- Be$_3$Ni(100) surface (space group I4/mmm, tetragonal), t$_{film}$ = 6.3 Å: PBE (remark: doubtful: it includes the strain energy of another functional's geometry) specific surface energy 2.37 J m⁻²
- α-dirhodium trioxide(0001) surface, t$_{film}$ = 9.2 Å: PET-OMAD-S+D3(BJ) (machine-learned potential) specific surface energy 1.92 J m⁻²
- Al$_2$NP(11$\bar{2}$0) surface (space group R3m, rhombohedral), t$_{film}$ = 3.5 Å: PBE specific surface energy 0.40 J m⁻²
- CdAl(10$\bar{1}$0) surface (space group R$\bar{3}$m, rhombohedral), t$_{film}$ = 4.3 Å: PBEsol+D3(BJ) (remark: doubtful: it includes the strain energy of another functional's geometry) specific surface energy 1.13 J m⁻²